Calculated properties

## wurtzite AlN, V_N, charge +3
PBEsol (partly with r2SCAN force constants) + T-matrix results
remark: not checked against measurements; the defect's scattering is probably a little low; a charged defect's resonance can depend on the cell's size; a lower structure may have been missed; this charge state may not be the stable one
lowest resonance frequency of phonon scattering from scattering phase shifts, sharp and broad resonances alike: 5.9 THz

## wurtzite GaN (P6_3mc), boron incorporated on the gallium sublattice paired with cadmium incorporated on the gallium sublattice (B_{Ga}–Cd_{Ga}), charge 0, spin 1/2, about C1 symmetry, nucleus: B with 4 N at 1.61 to 1.67 Å, part of the defect, 1.61 Å from the atom with the most spin
PBEsol on HSE06 geometries results
remark: the sign means little, as η is near 1
nuclear quadrupole coupling constant of ¹¹B: -0.23 MHz

## adsorbate-free monoclinic HfO2(-111), band of the Hf-O stretch of O bonded to Hf and Mo (mixed with the Mo-Cl stretch of Cl bonded to Mo; one mode per cell) at the reacting site after the step MoCl5 → MoCl4* + Cl*, 1.3 nm² cell
r2SCAN+rVV10 results
remark: such values missed their lab check in r2SCAN+rVV10; the product may have lower forms
vibrational frequency in the harmonic approximation: 408 cm^-1

## diffusion of Ge along the Σ11 (113)[1-10] symmetric tilt GB in fcc Rh
DFT-PBEsol results
remark: the same calculation in r2SCAN missed its lab check
energy of substitutional Ge above the most favourable Ge configuration there: 0.00 eV
energy of the Ge_Rh–V_Rh pair relative to the most stable Ge state there: 1.50 eV
Ge interstitial(cy) energy relative to the Ge ground-state configuration there: 2.39 eV

## Al(C2H5)3 adsorbed on Al/Sc-terminated Al3Sc(111) precovered with 2.5 (MeCp) per nm², 2.03 nm² cell
optB88-vdW//rev-vdW-DF2 results
remark: the same calculation in rev-vdW-DF2 missed its lab check on clean surfaces; the surface itself rearranges; may include a further rebuilding of the surface; the clean surface's cell may differ in width; it binds differently on the clean surface
shift in adsorption energy vs. the clean surface (positive if weaker): 0.42 eV

## the first transition state in the aqueous cleavage of the Si-Ge bond of SiH2(GeH3)-GeH3 (a cluster model of SiGe) by HF, 4 further explicit waters, etchant at 1 mol/L, associative path; at this point: Si-F forms and 2 H transfers
B3LYP-D4/C-PCM results
Si–Ge distance to the leaving group: 2.479 Å
modulus of the imaginary frequency ωi: 456 cm^-1
interatomic distance r(Si-F) for the developing bond: 2.057 Å
angle between the forming bond and the leaving-group bond: 177 deg

## a-InGaZnO (In:Ga:Zn = 3:1:1), Ga atom (bonded to 5 O; 3.75 Å from the defect) at interstitial H (charge -1; as H on metal; nearest metals Zn at 1.6 Å, Ga at 1.8 Å, In at 3.1 Å, In at 3.3 Å and In at 3.3 Å)
DFT (r2SCAN) results
remark: such values missed their lab check; a learned potential made the glass; usually not the lowest form at this charge
NQCC C_Q for Ga-71: -20.2 MHz
quadrupolar asymmetry: 0.24

## a-La2O3/a-SiO2 interface with a nearby oxygen vacancy, 5.9 Å into the amorphous SiO2 from interface 1, total charge 0, reaction: Si-Si + H2 → Si-H + H-Si
HISS results
remark: one path at one site in one model; not checked against measurements
forward barrier height: 2.10 eV
back-reaction barrier, Eb,rev: 2.81 eV
ΔE = E_final − E_initial: -0.71 eV

## bare Cu(111), C atom (bonded to 2 C and Si) of intact adsorbed SiPh(OMe)3, coverage 0.67 per nm²
PBEsol ΔSCF on r2SCAN+rVV10 geometries results
remark: its lab check passed, but had no case like this
C 1s BE (vs. EF, one-point calibration to experiment): 284.27 eV

## cubic CoSi (P2_13), free-standing (100) nanofilm (thickness 1.75 nm), 32 atomic layers, both faces Co/Si-terminated and cut 0.87 Å above the next Co/Si layer, with 5.2 F atoms/nm² adsorbed in an ordered layer on the top face, 300 K, current along the less conductive in-plane <100> axis
PBEsol on rescaled r2SCAN geometries results
remark: not checked against measurements; functionals differ widely on its moments
ballistic conductance divided by width (Gb/W): 4.14 G₀/nm
Sharvin conductance per unit area: 0.183 ×10¹⁵ S/m²
ratio of ballistic conductance per cross-sectional area to that of the bulk: 2.42
bulk-normalized conductivity (CRTA, same τ as bulk): 1.73
ballistic conductance relative to the clean film along the same crystal direction: 0.927

## the reaction SiH3CH3* → SiH2CH3* + H* on Ni/Si-terminated NiSi(111) precovered with 1.9 (Cp) per nm², 1.54 nm² cell
optB88-vdW//rev-vdW-DF2 results
remark: the same calculation in rev-vdW-DF2 missed its lab check on clean surfaces' barriers; any barrier to entering the layer is left out
apparent activation energy relative to the gas-phase reactant: -0.15 eV

## Ge-Ge scission by NH2O⁻(aq) (Ge model cluster: Ge(OH)3-GeH3), 3 further explicit waters, etchant at 1 mol/L, associative path
ωB97M-V/SMD//B3LYP-D4 results
remark: this method missed its lab check; ωB97M-V's barriers for Ge and SiGe are far above those from measured etch rates
Gibbs free energy barrier at 25 °C (largest rise from the reactants or any preceding minimum): 84.3 kJ/mol
base-10 logarithm of the per-bond Eyring rate in s⁻¹ at 25 °C and an etchant concentration of 1 mol L⁻¹: -2.0
log_10 of the per-bond second-order Eyring rate constant (M⁻¹ s⁻¹) at 25 °C in the dilute limit: -1.1

## single free layer of graphene, one impact of a neutral 50 eV Ar atom, incident along the normal, on a line that passes 0.76 Å from C at the top and 0.86 Å from C at the top, slab at 0 K, depths below the host's highest atom, negative above it
r2SCAN molecular dynamics results
remark: one trajectory, not a mean
projectile depth at 0.8 fs: -3.32 Å
projectile depth at 5 fs: -2.67 Å
projectile depth at 9.2 fs: -2.02 Å
projectile depth at 13.7 fs: -1.38 Å
projectile depth at 18 fs: -0.88 Å
projectile depth at 19.3 fs: -0.75 Å

## an extra Ru atom in amorphous La2Hf2O7, charge +4, Fermi level at mid-gap, mean over cells' lowest sites
r2SCAN+rVV10 on r2SCAN geometries results
remark: not checked against measurements; a learned potential made the glass
solution energy relative to bulk Ru: 3.74 eV
incorporation energy relative to an isolated Ru atom: -2.93 eV

## the reaction Si3H8* → SiH3SiH2* + SiH3* on Ru/Si-terminated CsCl-type RuSi(110) precovered with 7.2 Cl per nm², 0.97 nm² cell
rev-vdW-DF2 results
remark: this method missed its lab check on clean surfaces' barriers; the surface itself rearranges; an adsorbate has partly split; the layer rearranges into a higher form than its reference, and a lower one may exist; only an estimate, as no saddle converged
reverse activation barrier from the separately adsorbed products: 0.69 eV

## Mo(cyclo-C(CHCH3)CHCHCHCH)* → Mo* + cyclo-C(CHCH3)CHCHCHCH* on Mo(110)
harmonic transition-state theory on r2SCAN+rVV10//rev-vdW-DF2 results
remark: the same calculation in rev-vdW-DF2 missed its lab check on barriers
log10 of the reverse reaction rate per site in s⁻¹ at unit coverages and 300 °C: 10.7

## amorphous form of ZrF4, ligand transfer F* + AlCl(CH3)2 → Cl* + AlF(CH3)2, which hands Cl to a top Zr atom (originally bonded to 6 F), 1.39 nm² cell
r2SCAN+rVV10 results
remark: one site of one small amorphous model
d(Cl–Zr) of the new bond in the product: 2.32 Å

## MoN (Pnma), added Nb atom, having taken the site of one Mo, which it pushed off
DFT (r2SCAN) results
QTAIM atomic charge q(Nb): 1.80 e
local magnetic moment on Nb: 0 Bohr magnetons
defect relaxation volume: 24.9 Å3
minimum Nb-N distance: 2.15 Å
minimum Nb-Mo distance: 2.68 Å

## anatase polymorph of TiO2 doped substitutionally with 1 In (for Ti) and interstitially with 1 H per 16 formula units, lowest arrangement found, stress-free, space group Pm, the ideal anatase cell's axes a ≤ b
r2SCAN+rVV10 results
remark: not checked against measurements
unit-cell edge length a: 3.780 Å
b-axis lattice constant: 3.814 Å
unit-cell dimension c: 9.623 Å
V_cell/Z: 34.68 Å3
greatest deviation of any interaxial angle from 90°: 0.1 deg

## N-decorated V_O near the interface between amorphous SiO2 and the (-201) face of β-Ga2O3, 1.0 Å into the β-Ga2O3 from interface 1
HISS results
remark: one site in one model; shallow levels aren't counted; the passivant doesn't stay bonded at the defect; includes a wider rearrangement of the stack; a more oxidized form may be more stable
stable charge state at EF = VBM of β-Ga2O3: 5 e
most stable charge state q with Fermi level at the conduction-band minimum of β-Ga2O3: -1 e

## Ga/Y co-doped rocksalt AlN with 12.5% Ga and 12.5% Y on the cation sites, stress-free, one quasi-random Al36Ga6Y6N48 cell
r2SCAN+rVV10 results
average effective coordination number of N: 5.6
average bond distance of N to its bonded neighbors: 2.073 Å

## a-InGaZnO (In:Ga:Zn = 2:3:1), O atom (neighbours Zn at 1.93 Å (which has 4 O), Ga at 2.01 Å (5 O), Ga at 2.09 Å (5 O), In at 2.16 Å (5 O); 2.53 Å from the defect) at an O vacancy holding one H (charge +1; as H on metal; the missing O was bonded to 2 In, 1 Ga and 1 Zn; nearest metals Ga at 2.1 Å, In at 2.2 Å, Zn at 2.3 Å, In at 2.9 Å and Ga at 3.5 Å)
DFT (r2SCAN) results
remark: such values missed their lab check; a learned potential made the glass
¹⁷O quadrupolar coupling constant C_Q: 2.07 MHz
quadrupolar asymmetry: 0.63

## IM2 along the aqueous-phase pathway for Si–N bond breaking by the HF2⁻ anion in the Si(NH2)2(OH)-NHSiH3 cluster model of silicon nitride, no further explicit waters, etchant at 1 mol/L, associative path; at this point: adduct
B3LYP-D4/C-PCM results
Si–N distance to the leaving group: 2.127 Å
new Si–F bond length: 1.710 Å
∠(new bond, bond to LG): 177 deg

## second transition state for cleavage of the Si–O bond in the SiO2 cluster model Si(OSiH3)(OH)2-OSiH3 by HF2⁻ in water, 4 further explicit waters, etchant at 1 mol/L, associative path; at this point: H transfer
B3LYP-D4/C-PCM results
Si–O distance to the leaving group: 1.885 Å
modulus of the imaginary frequency ωi: 88 cm^-1